Simulation summary

We ran LAK on r2SCAN geometries on ZnO (P63mc) with As on 1.39% of the Zn sites (5.9×10²⁰ cm⁻³) (periodic array of neutral dopants, at the undoped r2SCAN lattice, site symmetry m, no spin-orbit coupling) (remark: not checked against measurements; another form is close in energy, and other methods may prefer it) and found that its Fermi level above the conduction band edge (undoped host with as many electrons in jellium) is 0.836 eV. When the In_{i} defect in zinc blende indium(III) phosphide (F-43m, cubic) (N↑ − N↓ equivalent to 0 μB at q = +3 and 1 μB at q = +2) is calculated with r²SCAN, the mass-weighted displacement ΔQ between the charge states (+3/+2) is 1.32 amu^½ Å and the largest displacement of an atom between the charge states (+3/+2) is 0.05 Å. We ran optB86b-vdW on r2SCAN geometries on vacancy-mediated migration of sodium in tantalum mononitride (P-62m, hexagonal) (Ta-site substitutional–vacancy pair, vacancy also on the Ta site) (remark: not checked against measurements; activation energies built on it missed their lab check) and found that its migration barrier (within the (001) plane) is 3.98 eV, its upper bound on the migration barrier (in all three dimensions) is 4.39 eV and its top of the highest hop in which the guest moves (above the lowest guest-vacancy pair) is 1.34 eV. We ran rev-vdW-DF2//r2SCAN+rVV10 on N2O on Si(111) terminated by one Cl atom per surface Si atom (intact molecule, surface coverage 0.87 nm^-2) (remark: not checked against measurements) and found that its adsorption energy (negative if bound) is -0.12 eV. When an O atom (neighbours Ga at 1.86 Å (which has 4 O), Ga at 1.89 Å (5 O), In at 2.08 Å (4 O); 3.21 Å from the defect) at an O vacancy holding one H (charge 0; as H on metal; the missing O was bonded to 1 In and 2 Ga; nearest metals Ga at 1.7 Å, Ga at 2.1 Å, In at 3.0 Å, Ga at 3.2 Å and Ga at 3.3 Å) in amorphous In-Ga-Zn oxide (In:Ga:Zn = 1:4:1) is calculated with HSE06 on r2SCAN geometries (remark: a learned potential made the glass; it may ionize in a larger cell; this form is never the stable one in HSE06), the net s spin on the atom (in its PAW sphere) is 0.006 electrons and the net p spin on the atom (in its PAW sphere) is 0.047 electrons. We ran PBEsol on HSE06 geometries on the F_{O}–N_{O} complex in rutile stannic oxide (P4_2/mnm, tetragonal) (charge +1, spin 1/2, about C2v symmetry, nucleus: Sn with 4 O at 2.01 to 2.05 Å, 1 N at 2.09 Å and 1 F at 2.24 Å, 2.09 Å from the atom with the most spin, mean of 2 alike) (remark: the isotropic part lacks core polarization) and found that its isotropic ¹¹⁹Sn hyperfine coupling a is 423 MHz and its axial ¹¹⁹Sn hyperfine coupling b (A∥ = a + 2b) is 7.79 MHz. When the reaction Al(Me-amd)I2* → AlI2* + Me-amd* on Al/Cu-terminated η2-CuAl(001) (axes b < c < a) (Me-amd: N,N'-dimethylacetamidinate) is calculated with harmonic transition-state theory on optB88-vdW//rev-vdW-DF2 (remark: the same calculation in rev-vdW-DF2 missed its lab check on barriers), the log10 of the forward rate constant in s⁻¹ (200 °C) is 6.7, the log10 of the forward rate constant in s⁻¹ (300 °C) is 8.0, the log10 of the forward rate constant in s⁻¹ (400 °C) is 8.9, the log10 of the backward rate constant in s⁻¹ (300 °C, per site at unit coverages) is 9.4 and the log10 of the reaction probability per collision from the gas (300 °C) is 0.0. We ran HSE06 on r2SCAN+rVV10 geometries on an antipolar Pbca Hf0.5Zr0.5O2 (100) slab in vacuum (6 cation layers) (10.0 x 5.2 x 5.1 Å reference cell for hkl, interleaved Hf and Zr planes, top and bottom surfaces each with 1 HCl adsorbed per 27 Å² cell) (remark: not checked against measurements; sensitive to the arrangement of H; the k-mesh can miss a band edge) and found that its ionisation energy (mean of both faces) is 8.35 eV, its electron affinity (mean of both faces) is 3.37 eV and its theoretical band gap (counting any surface states) is 5.0 eV. When the reaction Si-O + HCl → Si-Cl + H-O of one molecule with one Si-O bond in amorphous SiOCN (hydrogen content 11 at.%, cell composition Si40O40N18C10H14) (attack at Si 4-fold coordinated by O, leaving O 2-fold coordinated by Si with a 144° bond angle, one 1.63 Å bond chosen for low TS and product energies) is calculated with r2SCAN on r2SCAN+rVV10 geometries (remark: the same calculation in r2SCAN+rVV10 missed its lab check on reaction energies; the glass is a bond-switching model), the reaction energy (from the free gas and the empty glass, negative if favourable) is -0.09 eV. We ran PBEsol ΔSCF on r2SCAN+rVV10 geometries on a C atom (bonded to 3 H and N; one of 6 alike) of intact adsorbed HfCp(NMe2)3 on Pt(111) (clean surface) (θ = 0.94 nm⁻²) (remark: not checked against measurements) and found that its core-level C 1s binding-energy shift (relative to C bonded to 3 H and N in gaseous HfCp(NMe2)3, after adding the adsorbate-free surface's work function) is 0.21 eV. We ran PBEsol on r2SCAN geometries on vacancy-mediated migration of germanium in titanium silicocarbide (P6_3/mmc, hexagonal) (Si-site substitutional–vacancy pair, vacancy also on the Si site) (remark: not checked against measurements) and found that its solute-vacancy binding energy (positive if they attract) is 0.01 eV. We ran HSE06 on the Al_{Sc}–N_{O} complex in C-type scandium(III) oxide (lowest formation energy configuration for each q) (remark: the supercell may bias an open shell's anisotropy; not checked against measurements) and found that its change in formation energy at a hydrostatic volume change of -1.5% (charge +2, Fermi level at the valence band top) is -10 meV, its change in formation energy at a hydrostatic volume change of +1.5% (charge +2, Fermi level at the valence band top) is -1 meV, its change in formation energy at -2% biaxial strain in the (001) plane in the most favourable orientation (charge +2, Fermi level at the valence band top) is -142 meV, its change in formation energy at +2% biaxial strain in the (001) plane in the most favourable orientation (charge +2, Fermi level at the valence band top) is 37 meV, its change in formation energy at -1% strain under uniaxial stress along [110] in the most favourable orientation (charge +2, Fermi level at the valence band top) is -58 meV and its change in formation energy at +1% strain under uniaxial stress along [110] in the most favourable orientation (charge +2, Fermi level at the valence band top) is -37 meV.